First-principles data

According to GGA-PBEsol, the band of the C-H stretch of CH3 bonded to N (the 3rd highest in wavenumber of 3 such; one mode per cell) at the reacting site after the step Hf(NMe2)4 → Hf(NMe2)3* + NMe2* on bare Ge(100), with buckled dimers (p(2×2)) (1.3 nm² cell) (remark: another conformer than in r2SCAN+rVV10; the product may have lower forms) has a ν̃_harm of 2822 cm^-1.
At the r2SCAN+rVV10 level, the band of the bend of CH bonded to Al and two C (mixed with the bend of CH bonded to two C; one mode per cell) at the reacting site after the step RuCp2 → Ru(C5H5)* + C5H5* on bare Al(111) surface (1.1 nm² per periodic cell) (remark: such values missed their lab check in r2SCAN+rVV10; the product may have lower forms) shows a ν̃_harm of 735 cm^-1 and a ν̃_harm with H replaced by ²H of 548 cm^-1.
According to r2SCAN+rVV10, the band of the bend of OH bonded to Si (mixed with the motion of the slab's own bonds; the higher in wavenumber of 2 such; one mode per cell) at the reacting site before the step O-H* + Si2Cl6 → O-Si(SiCl3)Cl2* + HCl (SiCl3 = trichlorosilyl) on amorphous SiO2 with 4.1 OH/nm² (1.5 nm² per periodic cell) (remark: such values missed their lab check in r2SCAN+rVV10; one small patch, and a learned potential made the glass; less sure, as it couples to atoms that were held) has a ν̃_harm of 868 cm^-1.
At the PBEsol at r2SCAN's lattice level, a vacancy of Ge next to interstitial H in rutile GeO2 [P42/mnm] (charge -3, Cs symmetry, local vibrational mode: the 2nd highest of 2, a bend or wag of H across its bond to O) shows a ν_harm of 1162 cm^-1.
At the r2SCAN+rVV10 level, the band of the antisymmetric Hf-O stretch of OH bonded to two Hf (the lower in wavenumber of 2 such; one mode per cell) at the reacting site before the step O-HfCl3* + H2O → O-HfCl2(OH)* + HCl (earlier: HfCl4 binds at O-H and loses Cl as HCl) on amorphous HfO2 with 6.7 OH/nm² (1.2 nm² per periodic cell) (remark: such values missed their lab check in r2SCAN+rVV10; one small patch, and a learned potential made the glass) shows a ν̃_harm of 514 cm^-1.
At the RPBE at r2SCAN's lattice level, a pair made of carbon at the arsenic position and an arsenic-on-gallium antisite defect in zinc-blende gallium arsenide [#216] (charge 0, C3v symmetry, local vibrational mode: the highest of 2, 2-fold degenerate) shows a harmonic frequency calculated in the 64-atom host supercell with one k-point of 519 cm^-1.
According to rev-vdW-DF2, the band of the antisymmetric deformation of CH3 bonded to Al and Ru (2 modes per cell) at the reacting site after the step AlMe3 → AlMe2* + Me* on bare Ru(0001) surface (1.0 nm² per periodic cell) (remark: such values missed their lab check in r2SCAN+rVV10; the product may have lower forms) has an intensity-weighted band centre (harmonic) of 1365 cm^-1.
At the r2SCAN+rVV10 level, the band of the antisymmetric Al-O stretch of OH bonded to two Al (one mode per cell) at the reacting site after the step Ru(chd)(CO)3 → Ru(chd)(CO)2* + CO (chd = 1,3-cyclohexadiene) on hydroxyl-covered (0001) face of alpha-Al2O3 with 15.3 bridged OH groups/nm² (1.4 nm² per periodic cell) (remark: such values missed their lab check in r2SCAN+rVV10; the product may have lower forms; less sure, as it couples to atoms that were held) shows a ν̃_harm of 584 cm^-1.